r2SCAN+rVV10 run on Sb_2 on single-layer MoTe2, most stable flat-lying geometry finished: shortest Sb-Sb internuclear distance in the cluster = 2.49 Å, distance to the nearest surface Te atom = 3.73 Å, Σq_Bader over the cluster atoms = 0.00 e, total Hirshfeld spin moment of the cluster = 0.0 Bohr magnetons, cluster–support adhesion energy, E_adh (gas-phase cluster fixed in the adsorbed geometry as reference, positive for binding) = 0.39 eV
r2SCAN+rVV10 run on supported Sb_4 cluster on bare ZrN(100), minimum-energy piled-up or vertical arrangement (remark: the program warned about an electronic state) finished: shortest Sb-Sb internuclear distance in the cluster = 2.86 Å, distance to the nearest surface N atom = 2.77 Å, Σq_Bader over the cluster atoms = -1.92 e, total Hirshfeld spin moment of the cluster = 0.0 Bohr magnetons, cluster–support adhesion energy, E_adh (gas-phase cluster fixed in the adsorbed geometry as reference, positive for binding) = 6.73 eV